DFT results

adsorbate-free W (110) facet, surface W atom (bonded to 10 W; level with the surface's top heavy atom; one of 16 alike) by RPBE ΔSCF on r²SCAN+rVV10 geometries (remark: its lab check passed, but had no case like this) → binding energy of the W 4f7/2 photoemission line (zero at the Fermi level, calibrated using one measured line) 31.17 eV, W 4f7/2 binding energy shift relative to the substrate peak -0.23 eV